Simulation summary

According to DFT-r2SCAN, hexagonal Co$_{3}$Mo (P6$_{3}$/mmc, no. 194) (at the lattice parameters of MoRh$_{3}$) (remark: doubtful) has an average DOS within approximately ±0.2 eV of the Fermi level of 1.671 states/eV per atom, a degree of spin polarisation around E$_{F}$ of 0.77 % and a maximum spin magnetic moment on a single atom of 1.599 Bohr magnetons. At the MS1 level, tetragonal AlCaMgSi$_{2}$ (I$\bar{4}$m2, no. 119) (at the lattice parameters of CaMgGa$_{2}$Al) shows an average DOS within approximately ±0.2 eV of the Fermi level of 0.353 states/eV per atom. According to DFT (LDA), tetragonal HfMoNb$_{2}$ (P4/mmm, no. 123) (under +1.5% shear between [001] and [100]) has an average DOS within approximately ±0.2 eV of the Fermi level of 1.232 states/eV per atom and a Fermi velocity averaged over the Fermi surface of 4.126 10⁵ m/s. At the DFT-PBEsol level, cubic GaLi$_{3}$ (Fm$\bar{3}$m, no. 225) ((110)-plane biaxial strain: -1.2%) shows an average DOS within approximately ±0.2 eV of the Fermi level of 0.388 states/eV per atom, a Fermi velocity averaged over the Fermi surface of 8.195 10⁵ m/s, a strain energy per atom of 0.948 meV per atom and a mean in-plane stress σ$_{∥}$ (positive = tensile) of -0.877 GPa. According to WC, LaPtSn (P-6m2) (-3.6% biaxial strain in the (11-20) plane, other dimensions held) has an average DOS within approximately ±0.2 eV of the Fermi level of 0.528 states/eV per atom and a Fermi velocity averaged over the Fermi surface of 4.260 10⁵ m/s. According to DFT-r2SCAN, cubic NPdV$_{3}$ (Pm$\bar{3}$m, no. 221) has an average DOS within approximately ±0.2 eV of the Fermi level of 0.901 states/eV per atom, a free-carrier plasma energy averaged over all directions of 3.870 eV and a bulk resistivity × MFP, directional mean of 9.482 10⁻¹⁶ Ω m². At the DFT-r2SCAN level, Hf2InC (R-3m) shows an average DOS within approximately ±0.2 eV of the Fermi level of 0.214 states/eV per atom, a Fermi velocity averaged over the Fermi surface of 6.920 10⁵ m/s, a free-carrier plasma energy averaged over all directions of 4.278 eV, an ω$_{p}$ (basal plane) of 5.010 eV, a c-axis unscreened plasma energy of 2.170 eV and a bulk resistivity × MFP, directional mean of 20.15 10⁻¹⁶ Ω m². At the DFT-HSE06 level, tetragonal BaCaMg (I4mm, no. 107) ((110)-plane biaxial strain: +2%) shows an average DOS within approximately ±0.2 eV of the Fermi level of 1.014 states/eV per atom, a Fermi velocity averaged over the Fermi surface of 3.144 10⁵ m/s, a strain energy per atom of 3.631 meV per atom and a mean in-plane stress σ$_{∥}$ (positive = tensile) of 0.648 GPa.